Computed values

crystal & space group & system & theory & computed electronic band gap [eV] & expt. \\
\hline
(010) CoFe surface & P21/m, monoclinic & 9.9 Å thin film & AM05 & 0.00 & bulk CoFe (phase not stated): band gap = 0 eV (metallic, no gap) \\